First-principles data

Q: What does CCSD(T)//ωB97X-D3(BJ) give for the gas-phase ion-pair formation e⁻ + CrOF4 → CrOF3⁺ + F⁻ + e⁻ (remark: not checked against measurements; some of this molecule's thresholds have a large triples correction)?
A: The 0 K thermochemical threshold energy is 9.53 eV.

Task: estimate the r2SCAN+rVV10 result for magnesium cluster (n = 3) on a bare monoclinic-phase HfO2(-111) substrate (most favorable stacked or standing-up configuration).
Answer: closest Mg···Mg contact within the cluster 2.87 Å, nearest-neighbour distance to surface O 1.95 Å, Hirshfeld-partitioned net spin moment on the supported cluster 0.2 μ_B and cluster–substrate binding energy excluding the relaxation of the detached cluster (positive = bound) 2.99 eV

Task: estimate the PBEsol result for randomly placed Sc vacancies in Sc2Al (P63/mmc) (5.9 per 100 lattice sites, or 9% of the Sc sites) (remark: many defects may have changed form on relaxing).
Answer: theoretical density 3.01 g/cc and ΔV/V0 vs. the defect-free crystal with equal site count (uncertainty ≥ 0.5 percentage points) -3.1 %

Q: What does rev-vdW-DF2//r2SCAN+rVV10 give for HNMe2 adsorbed on Ge(100)-(2×1), with one SH and one H on each dimer, and every SH on the same side of the row (coverage 0.78 per nm², reacted: C2H8N (with H from the surface, unbound)) (remark: not checked against measurements; other products may be lower)?
A: The adsorption energy with surface reaction, referenced to the gas-phase molecule (exothermic negative) is -0.77 eV.

Q: What does rev-vdW-DF2 give for the elementary step ZrBr2* → ZrBr* + Br* on the Si-terminated ZrSi2(021) surface, axes c < a < b?
A: The r(Zr···Br) of the scissile bond in the transition structure is 3.17 Å, the abs(ν_imag) at the TS, rigid slab is 72 1/cm, the net Bader charge on the adsorbate in the activated complex is 0.31 e and the ZPE correction to the forward barrier is -0.01 eV.

Task: estimate the r²SCAN result for a Ga atom (bonded to 5 O; 3.70 Å from the defect) at an O vacancy holding one H (charge +1; as H on metal; the missing O was bonded to 2 In, 1 Ga and 1 Zn; nearest metals Ga at 1.9 Å, Zn at 2.1 Å, In at 2.3 Å, In at 2.7 Å and In at 3.2 Å) in amorphous indium gallium zinc oxide with an atomic ratio of In:Ga:Zn = 3:2:1 (remark: not checked against measurements; a learned potential made the glass; without the cell's charged background, about 0.2 eV higher per unit of positive charge; with the core hole its sign may differ).
Answer: initial-state chemical shift of the Ga 1s binding energy from its mean in the defect-free film -0.01 eV and initial-state chemical shift of the Ga 1s XPS binding energy from the same atom's defect-free value 0.03 eV

Task: estimate the DD-PBE0 on HSE06 geometries result for the Ni_i defect in α-Al2O3 (charge -1, spin 1/2, about C1 symmetry, nucleus: Al with 6 O at 1.91 to 2.01 Å and 1 Ni at 2.22 Å, 2.22 Å from the atom with the most spin) (remark: this charge is never the stable one; the isotropic part lacks core polarization).
Answer: ²⁷Al isotropic hyperfine coupling constant 157 MHz and axial part b of the aluminum-27 hyperfine interaction (A∥ = A_iso + 2b) 7.08 MHz

Q: What does r2SCAN+rVV10 give for the ligand transfer F* + AlCl3 → Cl* + AlFCl2, which hands Cl to a top Zr atom (originally bonded to 5 F and 3 O) on fluorinated monoclinic ZrO2(-111), with 18.0 F per nm² (1.33 nm² cell) (remark: this method missed its lab check on barriers; a higher saddle may lie on the way; a more strongly bound state lies off this path; the starting site has a lower form; the surface is metastable, as it has a lower form)?
A: The overall barrier including desorption (largest rise from any state to a later one) is 1.67 eV.

Task: estimate the HSE06 result for the Ga_P defect in GaP (spin magnetic moments of 1 and 0 μB in charge states -1 and -2, respectively) (remark: such energies were too low in their lab check).
Answer: vertical emission energy for radiative capture of an electron by the defect in charge state -1 0.74 eV, vertical optical ionization energy, electron to the conduction band, initial charge state -2 1.30 eV, vertical emission energy for recombination of a valence band hole with the defect in charge state -2 0.96 eV and E_opt (vertical), hole photoionization to the valence band from charge -1 1.52 eV

Q: What does PBEsol give for the Be_C defect in diamond (C) (defect charge +1, spin magnetic moment 3 μB) (remark: from a small supercell, whose images affect the defect strongly)?
A: The dNN(Be–C) is 1.69 Å, the spring constant for stretching between beryllium and the closest carbon atom is 13.8 eV/Å², the 2nd to 4th shortest Be–C interatomic distance is 1.70 Å and the k_stretch(Be–C) for the 2nd–4th closest C atoms to Be is 10.7 eV/Å².

Q: What does rev-vdW-DF2//r2SCAN+rVV10 give for the reaction SiH3* + H* → SiH4(g) (recombinative desorption) at two neighbouring top atoms (In-SiH3 and In-H) on otherwise hydrogen-covered InN(0001) surface (three out of four top-layer atoms carry H, 1.30 nm² simulation cell) (remark: r2SCAN+rVV10 missed its lab check on barriers; its electronic state is in doubt)?
A: The activation energy Ea is 1.06 eV and the reverse barrier height with respect to the products in their adsorbed state is 0.54 eV.

Task: estimate the harmonic transition-state theory on r2SCAN+rVV10//rev-vdW-DF2 result for the reaction H2* → 2 H* on Ni/Si-terminated NiSi(111) precovered with 6.9 Cl per nm² (periodic surface cell of 1.16 square nanometres) (remark: the same calculation in rev-vdW-DF2 missed its lab check on clean surfaces' barriers; the layer rearranges into a higher form than its reference, and a lower one may exist; DFT didn't follow the whole path).
Answer: log₁₀(k_−1/s⁻¹), reverse step, per site with θ = 1 for each reacting adsorbate, T = 300 °C 9.0